Compound & Space group & Case & Theory & Remark & Result \\
\hline
MoSn$_5$ & I4/mcm, tetragonal & - & r2SCAN meta-GGA & - & a 7.181 angstrom; c-axis length 11.05 angstrom \\
(11$\bar{2}$0)-oriented BaPtZnIn surface & R3m, rhombohedral & 4.5 Å slab & r²SCAN+SOC & - & work function φ 2.82 eV \\
ZrAuAl & F$\bar{4}$3m, cubic & - & DFT-LDA & - & CBM effective mass 0.31 m_e \\
MgCd$_3$Se$_3$Te & P3m1, trigonal & Br-for-Se substitution (site 3 of 3), site fraction 1/12 & r2SCAN meta-GGA & - & substitutional energy 0.92 eV \\
TbCuSi & P6$_3$/mmc, hexagonal & neutral Tb vacancy, relative to the pure elements, supercell of 24 atoms & r2SCAN meta-GGA & doubtful: it includes the strain energy of another functional's geometry & ΔE$_f$ 4.51 eV \\
Pt4GeSi & P4/mmm & neutral Pt-on-Ge antisite, 24-atom cell, from the pure elements & HSE06 hybrid DFT & doubtful: it includes the strain energy of another functional's geometry & ΔE$_f$ 2.51 eV \\
La4In3 & R-3 & (10-10) surface, 8.4 Å film & DFT (PBEsol) & - & work function φ 3.20 eV \\
Mg3YZn3 & P63/m & (0001) surface, 6.8 Å film & HSE06 hybrid DFT & - & electronic DOS in a window of about ±0.2 eV centered on the Fermi energy 0.493 states/eV per atom \\
Li$_3$SmBi$_2$ & P$\bar{3}$m1, trigonal & - & SevenNet-0 (machine-learned potential) & - & enthalpy of formation -0.69 eV atom⁻¹ \\
(010)-oriented HfZr$_3$S$_6$ surface & C2/m, monoclinic & 21.3 Å slab & r2SCAN meta-GGA & - & electronic DOS in a window of about ±0.2 eV centered on the Fermi energy 0.349 states/eV per atom \\
Cd3SSe2 & P31m & As substituting for Se (site 2 of 2), 1 in 12 & RS-DDH & - & computed widest gap in the density of states around E$_F$ 0.979 eV \\
FePSe & P2$_1$/c, monoclinic & neutral Fe vacancy, relative to the pure elements, supercell of 48 atoms & r2SCAN meta-GGA & - & ΔE$_f$ 2.73 eV \\
CoSi$_4$ & I4/mmm, tetragonal & Ni-for-Co substitution, site fraction 1/5 & N12 & - & substitutional energy 0.91 eV \\
Sc3AsTe & P21/m & (010) surface, 3.9 Å film & r²SCAN+rVV10 & - & surface energy γ 1.18 J m-2 \\
Sr$_3$Ti$_2$SnO$_9$ & P$\bar{3}$m1, trigonal & - & HISS & - & computed widest gap in the density of states around E$_F$ 4.912 eV; computed energy gap between occupied and unoccupied states 4.912 eV \\
TaWMo$_2$Co$_{12}$ & P$\bar{6}$m2, hexagonal & Re-for-Mo substitution, site fraction 1/6 & r2SCAN meta-GGA & - & substitutional energy 0.09 eV \\